Simulation summary

Within LAK on r²SCAN geometries, a Ga atom (neighbours O at 1.81, 1.81 and 1.87 Å; nearest metal Zn at 2.82 Å; 1.55 Å from the defect) with the most spin in its sphere at an O vacancy (charge +1; the missing O was bonded to 2 In, 1 Ga and 1 Zn; nearest metals Ga at 1.5 Å, Zn at 2.0 Å, In at 2.1 Å, In at 2.6 Å and Zn at 3.3 Å) in InGaZnO4 (amorphous, quench rate = 3 K/ps) (remark: a learned potential made the glass; this form is never the stable one in HSE06) is found to have a s-like net spin within the atom's PAW radius of 0.059 electrons, a p component of the local spin magnetization in the PAW sphere of 0.080 electrons and a spin-up minus spin-down d occupation in the atom's PAW sphere of 0.010 electrons.
Within HSE06 on r²SCAN geometries, a Zn atom (neighbours O at 1.81, 1.86 and 2.03 Å; nearest metal Zn at 2.76 Å; 4.17 Å from the defect) at an O vacancy (charge +1; the missing O was bonded to 4 Zn; nearest metals Zn at 1.8 Å, Zn at 1.9 Å, Zn at 2.0 Å, Zn at 2.4 Å and Zn at 3.1 Å) in a-Ga-Zn-O (cation ratio Ga:Zn = 1:5) (remark: a learned potential made the glass; this form is never the stable one in HSE06) is found to have a s-like net spin within the atom's PAW radius of 0.004 electrons, a p component of the local spin magnetization in the PAW sphere of 0.002 electrons and a spin-up minus spin-down d occupation in the atom's PAW sphere of 0.000 electrons.